Simulation summary

crystal; system; functional; remark; initial-state part of the Hf 4f shift (relative to the mean line inside the monoclinic HfO2 without the defect) [eV]; final-state (screening) part of the Hf 4f shift (relative to the mean line inside the monoclinic HfO2 without the defect) [eV]
monoclinic HfO2(001) on amorphous SiO2; "Hf atom (bonded to 6 O at 2.02 to 2.64 Å and 1 Si at 2.69 Å; 1.9 Å from the defect's centre; 1.1 Å into the monoclinic HfO2 from the interface) at an O vacancy (charge -1; spin moment 1 μB; 0.6 Å into the amorphous SiO2 from the interface) in a stack"; PBEsol ΔSCF on HSE06 geometries; "atoms' shifts narrowly missed their lab check; one small model of the interface; the frozen core made Hf's shifts 21% too large in test molecules"; -0.73; -0.49